Calculated properties

Compound, Symmetry, Theory, Result
Nb4Cr3Cu3, P4/nmm, r²SCAN, largest local moment 2.19 μ_B; saturation magnetization 0.00 T; absolute value of the spin polarization at E_F 0.00 %
Cu3IrO5, P2/m, r²SCAN, largest local moment 0.57 μ_B; saturation magnetization 0.02 T; absolute value of the spin polarization at E_F 17 %; E(lowest non-FM order) − E(FM) -27 meV per magnetic atom